Calculated properties

An In atom (bonded to 5 O at 2.06 to 2.24 Å) in a-InGaO (In:Ga = 1:1) (non-defective cell, melt-quench realization 5) was studied in r2SCAN meta-GGA (remark: such values missed their lab check, which had only other elements; a learned potential made the glass), where its ¹¹⁵In quadrupolar coupling constant C_Q equals 226 MHz and its quadrupolar asymmetry equals 0.44.
An In atom (bonded to 6 O at 2.03 to 2.48 Å) in a-InGaZnO (In:Ga:Zn = 3:2:1) (non-defective cell, melt-quench realization 5) was studied in HSE06 on r²SCAN geometries (remark: such values missed their lab check, which had only other elements; a learned potential made the glass), where its ¹¹⁵In quadrupolar coupling constant C_Q equals 310 MHz.
Within LAK on r²SCAN geometries, an In atom (neighbours O at 2.08, 2.10, 2.14, 2.17 and 2.34 Å; nearest metal Ga at 2.98 Å; 2.14 Å from the defect) at an O vacancy (charge +2; the missing O was bonded to 2 In and 1 Ga; nearest metals Ga at 2.0 Å, In at 2.1 Å, In at 2.5 Å, In at 3.0 Å and In at 3.2 Å) in a-InGaO (In:Ga = 1:2) (remark: such values missed their lab check, which had only other elements; a learned potential made the glass) is found to have a ¹¹⁵In quadrupolar coupling constant C_Q of 305 MHz and a quadrupolar asymmetry of 0.24.
An In atom (with a share of the trapped electrons; neighbours O at 2.04, 2.13, 2.16 and 2.38 Å; nearest metal In at 2.83 Å; 2.45 Å from the defect) at interstitial H (charge -1; as a hydroxyl; nearest metals In at 2.4 Å, Zn at 2.5 Å, In at 2.7 Å, In at 2.9 Å and In at 2.9 Å) in a-InZnO (In:Zn = 5:1) was studied in LAK on r²SCAN geometries (remark: such values missed their lab check, which had only other elements; a learned potential made the glass; it may ionize in a larger cell; metals trap two of the electrons, and in HSE06 such forms are almost never as stable as charge +1; the sign means little, as η is near 1), where its ¹¹⁵In quadrupolar coupling constant C_Q equals 194 MHz and its quadrupolar asymmetry equals 0.94.
An In atom (bonded to 6 O at 2.06 to 2.33 Å) in In₂O₃ in the amorphous state (non-defective cell, melt-quench realization 5) was studied in HSE06 on r²SCAN geometries (remark: such values missed their lab check, which had only other elements; a learned potential made the glass), where its ¹¹⁵In quadrupolar coupling constant C_Q equals -192 MHz.
Within HSE06 on r²SCAN geometries, an In atom (bonded to 6 O at 2.07 to 2.48 Å) in a-InGaZnO (In:Ga:Zn = 4:1:1) (non-defective cell, melt-quench realization 5) (remark: such values missed their lab check, which had only other elements; a learned potential made the glass) is found to have a ¹¹⁵In quadrupolar coupling constant C_Q of -167 MHz.
Within LAK on r²SCAN geometries, an In atom (bonded to 6 O; 3.36 Å from the defect) at an O vacancy holding two H (charge +2; as one H on metal and a hydroxyl; the missing O was bonded to 1 In and 2 Ga; nearest metals Ga at 1.9 Å, Ga at 2.2 Å, In at 2.8 Å, In at 3.4 Å and In at 3.5 Å) in amorphous In-Ga-Zn oxide (In:Ga:Zn = 3:1:1) (remark: such values missed their lab check, which had only other elements; a learned potential made the glass) is found to have a ¹¹⁵In quadrupolar coupling constant C_Q of 153 MHz.
An In atom (bonded to 6 O; 3.92 Å from the defect) at an O vacancy (charge +2; the missing O was bonded to 2 In and 1 Ga; nearest metals Ga at 2.3 Å, In at 2.5 Å, In at 2.5 Å, Ga at 2.6 Å and In at 2.9 Å) in a-InGaO (In:Ga = 3:1) was studied in LAK on r²SCAN geometries (remark: such values missed their lab check, which had only other elements; a learned potential made the glass), where its ¹¹⁵In quadrupolar coupling constant C_Q equals -175 MHz.
An In atom (bonded to 6 O; 3.22 Å from the defect) at an O vacancy with one H 3.3 Å away (charge -1; as H on metal; the missing O was bonded to 3 In and 1 Zn; the metals nearest to the vacant site are In at 1.7 Å, In at 2.1 Å, In at 2.5 Å, In at 2.7 Å and Zn at 3.7 Å) in amorphous In-Ga-Zn oxide (In:Ga:Zn = 3:1:2) was studied in LAK on r²SCAN geometries (remark: such values missed their lab check, which had only other elements; a learned potential made the glass; it may ionize in a larger cell; metals trap two of the electrons, and in HSE06 such forms are almost never as stable as charge +1), where its ¹¹⁵In quadrupolar coupling constant C_Q equals 173 MHz.
Within r2SCAN meta-GGA, an In atom (bonded to 6 O at 2.08 to 2.36 Å) in amorphous In-Ga oxide (In:Ga = 1:5) (defect-free, quenched sample 4) (remark: such values missed their lab check, which had only other elements; a learned potential made the glass) is found to have a ¹¹⁵In quadrupolar coupling constant C_Q of -139 MHz and a quadrupolar asymmetry of 0.49.
An In atom (bonded to 6 O; 3.14 Å from the defect) at interstitial H (charge +1; as a hydroxyl; nearest metals Ga at 2.4 Å, Ga at 2.5 Å, Zn at 2.9 Å, In at 3.1 Å and Ga at 3.2 Å) in a-InGaZnO (In:Ga:Zn = 1:2:1) was studied in HSE06 on r²SCAN geometries (remark: such values missed their lab check, which had only other elements; a learned potential made the glass), where its ¹¹⁵In quadrupolar coupling constant C_Q equals 136 MHz.
Within r2SCAN meta-GGA, an In atom (bonded to 4 O; 2.97 Å from the defect) at an O vacancy holding one H (charge +1; as H on metal; the missing O was bonded to 2 In and 2 Zn; nearest metals Zn at 1.9 Å, In at 2.1 Å, Zn at 2.6 Å, In at 3.0 Å and In at 3.6 Å) in a-InZnO (In:Zn = 1:1) (remark: such values missed their lab check, which had only other elements; a learned potential made the glass) is found to have a ¹¹⁵In quadrupolar coupling constant C_Q of -341 MHz and a quadrupolar asymmetry of 0.73.